r2SCAN run on Ru₃Tc(101̄0) (P6₃/mmc) finished: surface energy γ = 3.01 J/m2
r2SCAN run on IrMn₂(001) (I4₁/amd) finished: surface energy γ = 2.40 J/m2
r2SCAN run on Cr3W2O15 (I-4), (101) surface, no spin (remark: may be polar) finished: surface energy γ = 0.32 J/m2
r²SCAN+rVV10 run on Mn₂Cr₃(001) (I4/mmm) finished: surface energy γ = 1.73 J/m2